Calculated properties

## tetragonal RuNiSi4(101) surface (No. 123), 9.5 Å thick film
DFT (r2SCAN) results
surface formation energy: 1.3 J m-2

## trigonal Nb2W3C2N3 (No. 156), O_C center (site 2 of 2), on 1 of 8 sublattice sites
DFT-PBEsol results
substitutional energy: -1.4 eV

## orthorhombic Ga4AlSb5(100) surface (No. 44), 6.6 Å thick film
DFT-PBE results
mean NN distance: 2.683 Å
film thickness t from the outermost nuclear positions: 4.917 Å
shortest interatomic contact: 2.669 Å

## monoclinic KTl2Li3I3Br3 (No. 8)
rev-vdW-DF2 results
remark: doubtful
effective mass of electrons: 0.53 mₑ

## monoclinic SnPb3Se2Te2(100) surface (No. 12), 21.6 Å thick film
DFT-PBEsol results
E_vac − E_VBM: 3.9 eV

## hexagonal indium monosulfide (No. 194), 2D sheet, 1L
PBE+D3(BJ) results
mean NN distance: 2.538 Å
vertical distance between the top and bottom atoms: 5.198 Å
a-axis length: 3.875 Å

## HfZrTi2Si8 (Cm), Ta substituting for Ti, 25% Ta
WC results
DOS within ~0.4 eV of EF: 0.338 states/eV per atom

## rhombohedral Hf2PtNiGe2(11-20) surface (No. 160), 6.3 Å thick film
SevenNet-0 (machine-learned potential) results
surface formation energy: 1.5 J m-2

## zinc-blende germanium carbide (No. 216), neutral Li_i center, 54-atom host supercell
DFT-PBE results
calculated largest gap near EF: 1.584 eV
calculated electronic gap between occupied and empty levels: 0.000 eV

## TiSi2-type titanium digermanide(001) surface, 4.4 Å thick film
DFT-PBE results
workfunction: 4.0 eV

## orthorhombic SnSSe (No. 31), 2D sheet, thickness of 2 layers
PBE+D3(BJ) results
remark: doubtful
effective mass of electrons: 0.34 mₑ

## monoclinic Hf4Se3S5 (No. 8), 2D sheet, thickness of 2 layers
DFT (LDA) results
calculated bandgap energy: 0.5 eV

## orthorhombic TaPt3(100) surface (No. 59), 9.1 Å thick film
DFT-PBEsol results
surface formation energy: 2.2 J m-2

## trigonal Sn3SeTe2(10-10) surface (No. 164), 3.8 Å thick film
SevenNet-0 (machine-learned potential) results
surface formation energy: 0.3 J m-2

## rhombohedral antimony arsenide (No. 160), neutral C_i center, 32-atom host supercell
LAK results
DOS within ~0.4 eV of EF: 0.210 states/eV per atom

## KSr2AsI2 (P-6m2), (11-20) surface, 4.5 Å film
PBEsol+D3(BJ) results
E_vac − E_CBM: 1.6 eV

## tetragonal MgCd4Se2Te3(100) surface (No. 119), 9.0 Å thick film
DFT-PBEsol results
surface formation energy: 0.3 J m-2

## wurtzite indium nitride(11-20) surface (No. 186), 7.2 Å thick film
DFT-PBE results
E_vac − E_VBM: 5.4 eV

## Ti5NbN6 (C2/m)
PET-OMAD-S (machine-learned potential) results
Voigt–Reuss–Hill shear modulus: 153.4 GPa
E_Hill: 387.9 GPa

## MoTe4Br (P-1), sheet, 2 layers
DFT-PBE results
E_vac − E_VBM: 4.9 eV

## Pb4SnSe5 (R-3m), (010) surface, 6.4 Å film
DFT-PBEsol results
workfunction: 4.1 eV

## orthorhombic Al2B2N2SbAs (No. 25)
PBE+D3(BJ) results
calculated density: 3.808 g/cm3
mean NN distance: 1.917 Å
average distance from As to its 3 nearest neighbors: 1.869 Å
average distance from Sb to its 3 nearest neighbors: 2.016 Å

## rhombohedral Y3AlO6 (No. 146)
DFT-PBEsol results
a-axis length: 5.520 Å
lattice parameter c: 14.17 Å

## trigonal B3As2Sb(11-20) surface (No. 156), 7.0 Å thick film
DFT (r2SCAN) results
surface formation energy: 1.3 J m-2

## rhombohedral GeGa2Te4 (No. 160), 2D sheet, 1L
DFT (LDA) results
remark: doubtful: it includes the strain energy of another functional's geometry
ΔHf: -0.1 eV per atom

## rhombohedral Ga4C3 (No. 166)
DFT-PBEsol results
Voigt–Reuss–Hill shear modulus: 102.8 GPa
E_Hill: 250.3 GPa
elastic stiffness constant C11: 324.3 GPa
elastic stiffness constant C12: 107.7 GPa
elastic stiffness constant C13: 55.70 GPa

## ZnCl2 (R-3m), sheet, 4 layers
HSE06@PBE results
E_vac − E_CBM: 3.1 eV

## Ag2InGaSe4 (I-4), (100) surface, 12.0 Å film
DFT-PBEsol results
E_vac − E_VBM: 5.7 eV

## WTe2 (Pmn21), sheet, 1 layer
PBE+D3(BJ) results
cleaving energy: 0.6 J m-2

## orthorhombic NbMoW2Se8 (No. 25)
optB88-vdW results
calculated bandgap energy: 0.0 eV

## orthorhombic barium metasilicate
DFT-PBEsol results
ΔHf: -3.0 eV per atom
measured: formation enthalpy -1623.6 kJ/mol (298 K)

## orthorhombic Zr2HfSiO8 (No. 65), neutral V_Hf center, 48-atom cell, chemical potentials of the pure elements
MACE-MPA-0 (machine-learned potential) results
formation enthalpy: 14.2 eV